WZrTa$_2$Ge$_2$ (space group I4mm) / PBEsol / N(E) within ~0.2 eV of E$_F$ 0.564 states/eV per atom
W$_3$Si$_4$ (space group I4/mmm), shear strain of +1.12% between the [110] and [001] directions / MS0 / N(E) within ~0.2 eV of E$_F$ 0.154 states/eV per atom / E$_{strained}$ − E$_{unstrained}$ 1.205 meV atom⁻¹ / shearing stress 2.518 GPa
CsMnSe$_2$ (space group I$\bar{4}$m2) / HSE06 / N(E) within ~0.2 eV of E$_F$ 0.306 states/eV per atom / spin polarization near the Fermi level 100 % / maximum local spin moment 4.401 μ_B
MgLaNi$_2$Ge$_2$ (space group P$\bar{3}$m1), in the MgLaNi$_2$Si$_2$ lattice / r2SCAN / N(E) within ~0.2 eV of E$_F$ 0.599 states/eV per atom / ħω_p (directional average) 4.604 eV / in-plane Drude plasma frequency 4.976 eV / ω$_p$ ∥ c 3.751 eV / directionally averaged resistivity–mean free path product 11.71 10⁻¹⁶ Ω m² / basal-plane resistivity scaling figure of merit (ρ$_{0λ}$) 9.987 10⁻¹⁶ Ω m²